With PBEsol+D3(BJ), we obtain for K2Ga2O2TeS (Pmm2) (1 + 1 superlattice) (remark: doubtful: the k-mesh, or the interpolation on it, may be too coarse) an electronic density of states near the Fermi level (within about 0.4 eV) of 0.152 states/eV per atom.
Calculations on SrRhNiBiSb (P4/nmm) (1 + 1 superlattice) with DFT (r2SCAN) yield an electronic density of states near the Fermi level (within about 0.4 eV) of 0.620 states/eV per atom.
With optB88-vdW, we obtain for TaSbRh6 (P4/mmm) (2 + 2 superlattice) an electronic density of states near the Fermi level (within about 0.4 eV) of 0.681 states/eV per atom.
With LAK, we obtain for Hf4CN2 (I-4m2) an electronic density of states near the Fermi level (within about 0.4 eV) of 0.451 states/eV per atom.
With DFT (r2SCAN), we obtain for TaVMo2Mn2Ge2 (P-4m2) (2 + 2 superlattice) (remark: doubtful) an electronic density of states near the Fermi level (within about 0.4 eV) of 0.512 states/eV per atom, a degree of spin polarisation around E_F of -80.60 % and a highest spin magnetic moment among all atomic sites of 2.413 μ_B.
Calculations on ordered LaZn0.5Cd0.5Si (Pc) (2 + 2 superlattice) with DFT-PBEsol yield an electronic density of states near the Fermi level (within about 0.4 eV) of 0.632 states/eV per atom.
With AM05, we obtain for TaWRh4Ni2 (Amm2) (1 + 1 superlattice) an electronic density of states near the Fermi level (within about 0.4 eV) of 0.655 states/eV per atom.
Calculations on CrRu2Ga2 (I4/mmm) with DFT (r2SCAN) yield an electronic density of states near the Fermi level (within about 0.4 eV) of 0.493 states/eV per atom, a degree of spin polarisation around E_F of 75.30 % and a highest spin magnetic moment among all atomic sites of 2.561 μ_B.
With DFT (r2SCAN), we obtain for Ni2BC (Amm2) (1 + 1 superlattice) an electronic density of states near the Fermi level (within about 0.4 eV) of 0.471 states/eV per atom, a VRH shear modulus G of 53.36 GPa, a Young's modulus (Voigt–Reuss–Hill average) of 149.7 GPa, a Hill-averaged Poisson ratio of 0.403, a polycrystalline longitudinal sound velocity of 6.699 km s⁻¹ and a S-wave velocity of the polycrystalline material of 2.704 km s⁻¹.
Calculations on CdI2-type VTe2 with r2SCAN+rVV10 yield an electronic density of states near the Fermi level (within about 0.4 eV) of 0.713 states/eV per atom, a degree of spin polarisation around E_F of 72.26 % and a highest spin magnetic moment among all atomic sites of 1.585 μ_B.
With TASK, we obtain for HfTiSe3 (P21/m) an electronic density of states near the Fermi level (within about 0.4 eV) of 0.517 states/eV per atom.
With DFT-PBEsol, we obtain for V5Cr (Cmmm) an electronic density of states near the Fermi level (within about 0.4 eV) of 1.413 states/eV per atom.
Calculations on MgAuB4 (P6/mmm) (1 + 1 superlattice) with AM05 yield an electronic density of states near the Fermi level (within about 0.4 eV) of 0.289 states/eV per atom.
With AM05, we obtain for NaLaNiCuAs2 (P3m1) (1 + 1 superlattice) an electronic density of states near the Fermi level (within about 0.4 eV) of 0.549 states/eV per atom.
Calculations on PtCo4 (I4/m) with DFT (r2SCAN) yield an electronic density of states near the Fermi level (within about 0.4 eV) of 0.901 states/eV per atom, a degree of spin polarisation around E_F of -71.93 % and a highest spin magnetic moment among all atomic sites of 1.927 μ_B.
With LDA (VWN), we obtain for CoIr2Si2 (P-3m1) an electronic density of states near the Fermi level (within about 0.4 eV) of 0.329 states/eV per atom.